rev-vdW-DF2 gives benzotriazole adsorbed on bare Rh(111) (coverage 1.01 per nm², intact) a closest bonding distance of adsorbate N to surface Rh of 2.06 Å.